DFT results

Q: What does GGA-PBE give for Al3 As1 Bi3 In3 P2 (space group Cm)?
A: The formation enthalpy is -0.11 eV per atom.

Q: What does r2SCAN+rVV10 give for a 2D form of graphite (carbon) (space group P6_3/mmc) (thickness 1 layer)?
A: The cleavage energy is 0.37 J/m^2.

Q: What does GGA-PBE give for Li2CS2O (space group Cc) (remark: doubtful)?
A: The mh* (harmonic average over directions) is 2.705 mₑ.

Q: What does GGA-PBEsol give for Al1 Hf2 (space group I4/mcm)?
A: The mean density of states in a window of roughly ±0.4 eV centred on EF is 0.976 states/eV per atom.

Task: estimate the SCAN result for a 2D form of S1 Te1 W1 (space group R3m) (thickness of 2 layers) (remark: doubtful).
Answer: E_vac − E_CBM 3.13 eV

Q: What does LAK give for Nb1 O8 Ta1 Ti2 (space group Pmmm)?
A: The magnetic moment is 0.16 μB/atom.

Q: What does SCAN give for Cs2AlGaS4 (space group C2) (remark: doubtful: it includes the strain energy of another functional's geometry)?
A: The formation enthalpy is -1.42 eV per atom.

Task: estimate the r²SCAN result for Hf1 O4 Sn1 (0 0 1) (space group P2_1/m) (d_slab = 13.6 Å).
Answer: surface energy σ 1.36 J/m^2

Experiment gives Ba0.5Sr0.5TiO3 (alloy, Pm-3m) an optical gap of 3.96 eV (film).
Task: estimate the revPBE result for BaSrTi2O6 (space group Cm).
Answer: calculated bandgap energy 2.03 eV

Task: estimate the PET-OMAD-S (machine-learned potential) result for In3 N1 P1 Sb1 (11-20) (space group P3m1) (d_slab = 4.0 Å).
Answer: surface energy σ 0.29 J/m^2

Q: What does vdW-DF-C09 give for ordered Bi2Se0.5S2.5 (space group Pm)?
A: The mh* (harmonic average over directions) is 0.202 mₑ and the mixing energy relative to Bi2Se3 and Bi2S3 in the R-3m structure is -3.494 meV/atom.

Q: What does r2SCAN+D3(BJ)-ATM give for the point defect C_P in ordered NbAs0.75P0.25 (space group Cm) (1 out of 6)?
A: The mean density of states in a window of roughly ±0.4 eV centred on EF is 0.297 states/eV per atom.

Task: estimate the GGA-PBEsol result for a neutral Ga vacancy in AlGaN2 (space group Cm) (under -1% of biaxial strain in the (11-20) plane, 32-atom cell).
Answer: calculated widest band gap in the vicinity of the Fermi level 2.397 eV and calculated ε(lowest unoccupied) − ε(highest occupied) 0.258 eV

Task: estimate the PET-OMat-S (machine-learned potential) result for Cd1 Pt1 Y1 (1 1 0) (space group I4mm) (d_slab = 5.2 Å).
Answer: surface energy σ 0.79 J/m^2

Q: What does GGA-PBE give for Ag2 Li1 (0 0 1) (space group P2/m) (d_slab = 13.5 Å) (remark: doubtful: it includes the strain energy of another functional's geometry)?
A: The surface energy σ is 0.59 J/m^2.

Task: estimate the TPSS result for a neutral N vacancy in Be2YN2Br (space group P-6m2) (24-atom cell, from the pure elements) (remark: doubtful: it includes the strain energy of another functional's geometry).
Answer: E_form 2.86 eV